With DFT-r2SCAN, we obtain for SnMn2Mg3Br18 (P-1) (remark: doubtful) an electron effective mass of 1.52 m_e. With r2SCAN+rVV10, we obtain for PbTe3(100) (P4/nmm) (11.2 Å film) a calculated band gap of 0.00 eV. Calculations on V_Cd^0 (next to 4 Se) in Cd3MgS2Se2 (R3m) (32-atom cell, from the pure elements) with DFT-r2SCAN (remark: doubtful) yield a formation energy of 3.78 eV. With DFT-r2SCAN, we obtain for F_O in MnLa4OS6 (P63mc) (1 in 4) (remark: not the ground state) a net spin moment of the cell of 19 μB and a largest spin moment on one atom of 4.351 μB.